With DFT-PBEsol, we obtain for rhodium(311) (space group No. 225) (4.6-Å-thick slab) a calculated energy gap of 0.00 eV. Experimentally, bulk Rh (Fm-3m) has a band gap of 0 eV (a metal, no gap).
Calculations on the (110) surface of zinc-blende SiGe (space group F-43m) (5.9 Å film, hydrogen-capped) with AM05 yield a calculated energy gap of 1.59 eV. In experiments on Si0.5Ge0.5 (alloy, amorphous), the optical gap is 1.43 eV (film, hydrogenated a-Si,Ge:H, about 50 at.% Ge, magnetron sputtered, Tauc plot).